Computed values

At the r²SCAN+rVV10 level, PtTi₃P₂ in No. 26 shows a net magnetization of 0.00 Bohr magnetons per atom. According to r²SCAN, HfRhAg₂O₅ in No. 1 (remark: the magnetic order is undecided) has a net magnetization of 0.09 Bohr magnetons per atom.